Simulation summary

## TiNbMoB6 (space group P-6m2)
PBEsol results
formation energy: -0.77 eV per atom

## NaW2P3(0001) surface (space group P6_3/mmc)
PBE results
work function: 2.11 eV